Computed values

compound & system & theory & remark & shortest adsorbate-surface C(ads)···H(surf) contact (non-bonded) [Å] & largest C-F bond length change upon adsorption [Å] \\
\hline
CF$_2$ on hydroxylated α-cristobalite SiO$_2$(101) with 4.9 Q3 silanols per nm² & coverage 0.61 per nm², intact & r2SCAN+rVV10 & at best metastable, as a reacted form is lower in r2SCAN+rVV10 & 2.02 & -0.012 \\